r2SCAN molecular dynamics predicts that the recoil ejection of SiF from the surface of H-capped Si(111) (one H per first-layer Si) functionalized with 5.2 F per nm² by displacement of H (COM kick to SiF along the outward normal, E_recoil = 7.459 eV, 3 Si-Si bonds to slab, group's Si at depth 1.62 Å from topmost atom, A_cell = 1.15 nm², T = 0 K, one run) has a force pulling the SiF back (at 10.3 fs) of 3.64 eV/Å, a force pulling the SiF back (at 20.8 fs) of 4.72 eV/Å, a force pulling the SiF back (at 34.3 fs) of 2.68 eV/Å, a force pulling the SiF back (at 52.3 fs) of 1.03 eV/Å, a force pulling the SiF back (at 76.3 fs) of 1.09 eV/Å and a force pulling the SiF back (at 106.3 fs) of 0.58 eV/Å.